r2SCAN predicts that Y2Co2In (Immm, orthorhombic) has an Y 4d contribution to N(E_F) in states per eV per Y atom of 0.58, a Co 3d contribution to N(E_F) in states per eV per Co atom of 0.86, an In 5s contribution to N(E_F) in states per eV per In atom of 0.038 and an In 5p contribution to N(E_F) in states per eV per In atom of 0.51.
r2SCAN gives Fe6GaAl (P4/mmm, tetragonal) a Fe 3d contribution to N(E_F) in states per eV per Fe atom of 0.39, a Ga 4s contribution to N(E_F) in states per eV per Ga atom of 0.027, a Ga 4p contribution to N(E_F) in states per eV per Ga atom of 0.26 and an Al 3p contribution to N(E_F) in states per eV per Al atom of 0.24.
r2SCAN+rVV10 gives La3PI3 (I4_132, cubic) a La 5d contribution to N(E_F) in states per eV per La atom of 1.03, a La 4f contribution to N(E_F) in states per eV per La atom of 0.18, a P 3p contribution to N(E_F) in states per eV per P atom of 0.058 and an I 5p contribution to N(E_F) in states per eV per I atom of 0.058.
r2SCAN gives Sr3Sn2N2 (I4/mmm, tetragonal) a Sr 4d contribution to N(E_F) in states per eV per Sr atom of 0.23, a Sn 5s contribution to N(E_F) in states per eV per Sn atom of 0.029, a Sn 5p contribution to N(E_F) in states per eV per Sn atom of 0.41 and a N 2p contribution to N(E_F) in states per eV per N atom of 0.28.
r2SCAN predicts that Nb3V2W2 (C2/m, monoclinic) has a Nb 4d contribution to N(E_F) in states per eV per Nb atom of 0.88, a V 3d contribution to N(E_F) in states per eV per V atom of 1.47 and a W 5d contribution to N(E_F) in states per eV per W atom of 0.53.
r2SCAN predicts that Pt12In3Sn (P4/mmm, tetragonal) has a Pt 5d contribution to N(E_F) in states per eV per Pt atom of 0.79, an In 5s contribution to N(E_F) in states per eV per In atom of 0.15, an In 5p contribution to N(E_F) in states per eV per In atom of 0.12, a Sn 5s contribution to N(E_F) in states per eV per Sn atom of 0.069 and a Sn 5p contribution to N(E_F) in states per eV per Sn atom of 0.14.
r2SCAN predicts that BaIrO3 (barium iridate) (C2/c, monoclinic) has a Ba 5d contribution to N(E_F) in states per eV per Ba atom of 0.050, an Ir 5d contribution to N(E_F) in states per eV per Ir atom of 1.15 and an O 2p contribution to N(E_F) in states per eV per O atom of 0.24.
r2SCAN predicts that Ta2Cr3Ge (R-3m, rhombohedral) has a Ta 5d contribution to N(E_F) in states per eV per Ta atom of 0.26, a Cr 3d contribution to N(E_F) in states per eV per Cr atom of 0.33, a Ge 4s contribution to N(E_F) in states per eV per Ge atom of 0.013 and a Ge 4p contribution to N(E_F) in states per eV per Ge atom of 0.070.
r2SCAN+rVV10 predicts that SrCa2PuSe4 (P2/m, monoclinic) has a Sr 4d contribution to N(E_F) in states per eV per Sr atom of 0.16, a Ca 3d contribution to N(E_F) in states per eV per Ca atom of 0.14, a Pu 6d contribution to N(E_F) in states per eV per Pu atom of 0.42, a Pu 5f contribution to N(E_F) in states per eV per Pu atom of 1.10 and a Se 4p contribution to N(E_F) in states per eV per Se atom of 0.018.
r2SCAN gives CoGa3 (Pnma, orthorhombic) a Co 3d contribution to N(E_F) in states per eV per Co atom of 0.81, a Ga 4s contribution to N(E_F) in states per eV per Ga atom of 0.045 and a Ga 4p contribution to N(E_F) in states per eV per Ga atom of 0.23.
r2SCAN gives Pd6CuSb (C2/m, monoclinic) a Pd 4d contribution to N(E_F) in states per eV per Pd atom of 0.35, a Cu 3d contribution to N(E_F) in states per eV per Cu atom of 0.21, a Sb 5s contribution to N(E_F) in states per eV per Sb atom of 0.075 and a Sb 5p contribution to N(E_F) in states per eV per Sb atom of 0.35.
r2SCAN gives LiScPd2 (P4/mmm, tetragonal) a Sc 3d contribution to N(E_F) in states per eV per Sc atom of 0.50 and a Pd 4d contribution to N(E_F) in states per eV per Pd atom of 0.11.